Simulation summary

When tetragonal KRu2Ge2 (potassium ruthenium germanide) [I4/mmm] is calculated with r2SCAN, the average volume per atom is 20 Å3/atom.
We ran r2SCANh on orthorhombic Bi2BrO4Tl [Amm2] and found that its total magnetic moment per atom is 0.0 Bohr magnetons per atom.
When tetragonal CsAg2TaS4 (cesium silver tantalum sulfide) [I-42m] is calculated with DD-r2SCANH with spin-orbit coupling, the lowest direct band-to-band transition energy minus band gap in DD-r2SCANH is 0.00 eV.
When hexagonal Gd3Si5 (gadolinium silicide) [P-62m] is calculated with PBE, the heat of formation is -0.7 eV atom⁻¹.